formula & space group & theory & formation energy per atom [eV per atom] \\
\hline
Ru₃AlNi₂ & P3m1, #156 & r2SCAN+rVV10 & -0.07 \\
ScPdCu2Ni2 & Imm2 & HSE & -0.36 \\